First-principles data

Fr2TlMo3F12 in R-3m; r2SCAN+U; formation energy -2.78 eV/atom
ThSc3Ru4 in R-3m; r2SCAN; formation energy -0.61 eV/atom
BaNi₁₀Y in Pmmm, orthorhombic; r2SCAN; formation energy -0.08 eV/atom
lanthanum diiodide in I4/mmm, tetragonal; r2SCAN+rVV10; formation energy -1.65 eV/atom
LaNi4As3 in P4/mmm; r2SCAN; formation energy -0.60 eV/atom
AgCuO₄Sr₂ in P4/mmm, tetragonal; r2SCAN; formation energy -1.81 eV/atom
AlFe₇ in I4/mmm, tetragonal; r2SCAN; formation energy -0.10 eV/atom
Au₃La₄Sb₈ in P-4m2, tetragonal; r2SCAN+rVV10; formation energy -0.91 eV/atom
Tl2UCl4F2 in C2/m; r2SCAN+rVV10; formation energy -2.26 eV/atom
EuMgPd in Pnma, orthorhombic; r2SCAN; formation energy -0.60 eV/atom
FeP₂Ru in Pmc2₁, orthorhombic; r2SCAN; formation energy -0.51 eV/atom
AgRhIO6 in P-31c; r2SCAN; formation energy -0.45 eV/atom
HfPdIn2 in P4/mmm; r2SCAN; formation energy -0.43 eV/atom
BaCo₃La₂O₉ in Cm, monoclinic; r2SCAN+U; formation energy -2.30 eV/atom
Cu2PtS4 in Imma; r2SCAN; formation energy -0.32 eV/atom
CaPd₅Y₄ in P4/mmm, tetragonal; r2SCAN; formation energy -0.86 eV/atom
Ir₄La₂MgSi₃ in P-4m2, tetragonal; r2SCAN; formation energy -0.99 eV/atom
Cl₆Cu₂NaSb in R-3, rhombohedral; r2SCAN+rVV10; formation energy -1.07 eV/atom
AlCdCuTe₃ in Cm, monoclinic; r2SCAN+rVV10; formation energy -0.42 eV/atom
CoZr₃ in Pnma, orthorhombic; r2SCAN; formation energy -0.12 eV/atom
Cr₂Se₆Tl₃V in C2/m, monoclinic; r2SCAN; formation energy -0.73 eV/atom
Ba₂CaSrTe₄ in P2/m, monoclinic; r2SCAN+rVV10; formation energy -2.03 eV/atom
CuTi(PO4)2 in P1; r2SCAN+U; formation energy -2.41 eV/atom
KS₃TlZr in P2₁/m, monoclinic; r2SCAN+rVV10; formation energy -1.46 eV/atom